First-principles data

formula; symmetry; system; theory; remark; result
Sm₂ReO₅; P4/n, No. 85; at 600 K; DFT-r2SCAN; -; "a-axis κph within one 100 nm crystallite 1.9 W/m-K; phonon thermal conductivity in the b direction inside one 100 nm grain 1.9 W/m-K; c-axis κph within one 100 nm crystallite 1.9 W/m-K"
Cs₃Ga₂F₉; P6₃/mmc, No. 194; at 300 K; DFT-r2SCAN; -; "median mean free path of heat carriers 6.2 nm; median vg of heat-carrying phonons 1.5 km/s; median lifetime of heat-carrying phonons 3.9 ps"
CsDyZnSe₃; Cmcm, No. 63; at 600 K; r²SCAN+rVV10; -; "a-axis κph within one 100 nm crystallite 1.1 W/m-K; phonon thermal conductivity in the b direction inside one 100 nm grain 0.30 W/m-K; c-axis κph within one 100 nm crystallite 0.66 W/m-K"
CuAuTeSe₃; P2₁/m, No. 11; -; r²SCAN+SOC; The undoped crystal's own electrons and holes change the coefficient by 10 μV/K or more up to 10¹⁹ per cm³ at 300 K, up to 10²⁰ at 600 K and up to 10²⁰ at 900 K, and the second set's often at heavier doping and lower temperature too. Those values, of which some even have their sign reversed, hang on the gap, and on giving electrons and holes the same relaxation time. r2SCAN usually makes a gap too narrow. HSE06 gives these bands a gap of 0.37 eV; "electrical conductivity per relaxation time σ/τ of the undoped material in its most conductive direction at 300 K 0.70 ×10¹⁸ per Ω m s; electrical conductivity per relaxation time σ/τ of the undoped material in its most conductive direction at 600 K 3.0 ×10¹⁸ per Ω m s; electrical conductivity per relaxation time σ/τ of the undoped material in its most conductive direction at 900 K 6.5 ×10¹⁸ per Ω m s; undoped electrical conductivity over relaxation time along the second principal axis at 300 K 0.64 ×10¹⁸ per Ω m s; undoped electrical conductivity over relaxation time along the second principal axis at 600 K 2.3 ×10¹⁸ per Ω m s; undoped electrical conductivity over relaxation time along the second principal axis at 900 K 4.3 ×10¹⁸ per Ω m s"
BaSF; C2/m, No. 12; at 300 K; DFT-r2SCAN; -; "lattice thermal conductivity 2.8 W/m-K; lattice thermal conductivity κ_pure of isotopically pure material 2.8 W/m-K; lattice thermal conductivity including grain-boundary scattering (100 nm grains) 2.1 W/m-K; thermal diffusivity of the lattice 1.7 mm²/s; CV per unit volume 1.69 MJ/(m³ K); heat-capacity-weighted anharmonic phonon linewidth as a percentage of frequency 2.5"
Co₂C; Pnnm, No. 58; C 1s, reference: graphite, in space group 194; DFT-r2SCAN; -; "Fermi-referenced EB 283.42 eV; binding energy shift ΔEB -0.98 eV; initial-state contribution to the binding energy shift 0.21 eV; final-state contribution to the core-level shift -1.18 eV"
Na₄Al₃Ge₃O₁₂Cl; P4̄3n, No. 218; -; DFT-r2SCAN; -; "mean onsite force constant of the sodium atoms 52 N/m; mean onsite force constant of the aluminum atoms 468 N/m; mean onsite force constant of the germanium atoms 636 N/m; mean onsite force constant of the oxygen atoms 301 N/m; mean onsite force constant of the chlorine atoms 38 N/m"
Na₂Ca₃Si₃O₁₀; C2/c, No. 15; -; DFT-r2SCAN; without LO-TO splitting; highest phonon wavenumber at q = 0 (without LO–TO splitting) 1026 1/cm